DFT results

The recoil ejection of H from the surface of germanium (100) (clean p(2×2) asymmetric-dimer starting surface, HCl uptake 0.8 nm⁻²) (kick along the outward normal to the H atom, which has 1 H-Ge bond to the surface and lies 0.52 Å below the highest atom, 1.28 nm² cell at 0 K) was studied in r2SCAN molecular dynamics (remark: not checked against measurements), where its estimated final outward KE of ejected H following a recoil of 3.266 eV equals 0.08 eV and its estimated final outward KE of ejected H following a recoil of 4.692 eV equals 1.53 eV.